We ran r²SCAN+rVV10 on adsorbate-free m-WO3(001) (in-plane supercell area: 1.08 nm2) and found that its Ev of the slab's upper half relative to E_vac is -8.25 eV and its LUMO energy of the top half of the slab with respect to the vacuum level is -6.83 eV.
When initially bare α-quartz SiO2(0001), closed by siloxane bridges, after replacing 4.9 O per nm² by S (1.44 nm² cell) is calculated with HSE06//r²SCAN+rVV10, the Ev of the slab's upper half relative to E_vac is -7.26 eV and the LUMO energy of the top half of the slab with respect to the vacuum level is -2.17 eV.
We ran r²SCAN+rVV10 on a restructured bare (0001)-oriented beta-Si3N4 surface after exchanging 2.0 × 10¹⁴ N atoms/cm² for 3 Br apiece (in-plane supercell area: 1.50 nm2) (remark: a rebuilt layer, which a real surface needn't reach) and found that its Ev of the slab's upper half relative to E_vac is -6.95 eV and its LUMO energy of the top half of the slab with respect to the vacuum level is -2.17 eV.
When initially bare 4H-SiC(11-20), after adsorbing 7.5 HBr per nm² (1.07 nm² cell) is calculated with HSE06//r²SCAN+rVV10 (remark: r2SCAN+rVV10 missed its lab check on level shifts), the Ev of the slab's upper half relative to E_vac is -6.92 eV and the LUMO energy of the top half of the slab with respect to the vacuum level is -3.19 eV.
When originally adsorbate-free Si(100) with buckled dimer rows in p(2×2) order, with 1.7 I nm⁻² added by adsorption (in-plane supercell area: 1.18 nm2) is calculated with r²SCAN+rVV10 (remark: this method missed its lab check on level shifts), the Ev of the slab's upper half relative to E_vac is -5.47 eV and the LUMO energy of the top half of the slab with respect to the vacuum level is -4.92 eV.
We ran r²SCAN+rVV10 on initially bare tetragonal SrTiO3(001), TiO2-ended, after replacing 7.4 O per nm² by 2 Cl each (1.21 nm² cell) (remark: a rebuilt layer, which a real surface needn't reach) and found that its Ev of the slab's upper half relative to E_vac is -7.34 eV and its LUMO energy of the top half of the slab with respect to the vacuum level is -4.96 eV.
We ran HSE06//r²SCAN+rVV10 on the initially bare anatase TiO2(001) surface at an adsorbed HBr coverage of 0.8 nm⁻² (in-plane supercell area: 1.28 nm2) (remark: a rebuilt layer, which a real surface needn't reach; the starting surface has a lower form) and found that its Ev of the slab's upper half relative to E_vac is -8.19 eV and its LUMO energy of the top half of the slab with respect to the vacuum level is -4.56 eV.
When GaN(10-10), with one NH2 on each top Ga and one H on each top N, after adsorbing 2.0 HF per nm² (0.99 nm² cell) is calculated with HSE06//r²SCAN+rVV10, the Ev of the slab's upper half relative to E_vac is -6.18 eV and the LUMO energy of the top half of the slab with respect to the vacuum level is -2.39 eV.
We ran HSE06//r²SCAN+rVV10 on the hydroxylated MgO(111) surface (13.1 bridging OH per nm²) after substitution of 3.3 OH per nm² with Br (in-plane supercell area: 0.92 nm2) and found that its Ev of the slab's upper half relative to E_vac is -6.96 eV.
When initially bare α-Al2O3(0001), after replacing 10.2 O per nm² by S (in-plane supercell area: 1.37 nm2) is calculated with HSE06//r²SCAN+rVV10 (remark: a rebuilt layer, which a real surface needn't reach), the Ev of the slab's upper half relative to E_vac is -7.36 eV and the LUMO energy of the top half of the slab with respect to the vacuum level is -3.03 eV.
We ran HSE06//r²SCAN+rVV10 on Ge(111), with one Cl on each top Ge atom, after adsorbing 4.8 Cl per nm² (1.25 nm² cell) (remark: a rebuilt layer, which a real surface needn't reach; r2SCAN+rVV10 missed its lab check on level shifts) and found that its Ev of the slab's upper half relative to E_vac is -6.66 eV and its LUMO energy of the top half of the slab with respect to the vacuum level is -5.48 eV.
We ran HSE06//r²SCAN+rVV10 on initially clean rutile GeO2(110) with 1.9 adsorbed HCl molecules per nm² (in-plane supercell area: 1.07 nm2) (remark: sensitive to the slab's thickness) and found that its Ev of the slab's upper half relative to E_vac is -9.03 eV and its LUMO energy of the top half of the slab with respect to the vacuum level is -4.78 eV.
We ran r²SCAN+rVV10 on initially bare hexagonal La2O3(0001), after adsorbing 7.5 HF per nm² (1.20 nm² cell) (remark: a rebuilt layer, which a real surface needn't reach) and found that its Ev of the slab's upper half relative to E_vac is -4.22 eV and its LUMO energy of the top half of the slab with respect to the vacuum level is -0.67 eV.
We ran r²SCAN+rVV10 on rearranged bare monoclinic ZrO2(001) after replacement of 11.2 O/nm² with 2 F each (in-plane supercell area: 1.07 nm2) (remark: a rebuilt layer, which a real surface needn't reach) and found that its Ev of the slab's upper half relative to E_vac is -8.03 eV and its LUMO energy of the top half of the slab with respect to the vacuum level is -3.49 eV.
We ran HSE06//r²SCAN+rVV10 on initially bare Si0.5Ge0.5(100), with buckled dimers (p(2×2)), after adsorbing 13.1 O per nm² (1.23 nm² cell) (remark: a rebuilt layer, which a real surface needn't reach; one random arrangement of the alloy; r2SCAN+rVV10 missed its lab check on level shifts) and found that its Ev of the slab's upper half relative to E_vac is -4.90 eV and its LUMO energy of the top half of the slab with respect to the vacuum level is -3.21 eV.